## Co7Ga3 (C2/m, #12)
optB86b-vdW results
density of states within about 0.2 eV of the Fermi energy: 1.014 states/eV per atom
spin polarization near the Fermi level: -48.97 %
max. atomic spin moment ms: 1.588 μ_B

## Mo2CoNi (I4/mmm)
LDA results
density of states within about 0.2 eV of the Fermi energy: 0.967 states/eV per atom
mean magnitude of the group velocity on the Fermi surface: 3.403 10⁵ m/s
max. atomic spin moment ms: 0.001 μ_B

## AlNbCN (P3m1, #156)
r²SCAN results
density of states within about 0.2 eV of the Fermi energy: 0.632 states/eV per atom
mean magnitude of the group velocity on the Fermi surface: 2.225 10⁵ m/s

## Au2Al(001) (Pnma, #62), d_slab = 13.3 Å
HSE06 results
density of states within about 0.2 eV of the Fermi energy: 0.268 states/eV per atom

## Sc6IrAg5(010) (Cmmm, #65), d_slab = 21.4 Å
optB86b-vdW results
density of states within about 0.2 eV of the Fermi energy: 0.863 states/eV per atom

## Mg3ZrPt2 (Pmc21), (110) surface, 7.4 Å film
r2SCAN+SOC results
density of states within about 0.2 eV of the Fermi energy: 0.552 states/eV per atom

## ScZrNi2(110) (Fm-3m, #225), d_slab = 6.7 Å
r²SCAN results
density of states within about 0.2 eV of the Fermi energy: 0.698 states/eV per atom

## Au (R-3m), (0001) surface, 4.8 Å film
optPBE-vdW results
density of states within about 0.2 eV of the Fermi energy: 0.308 states/eV per atom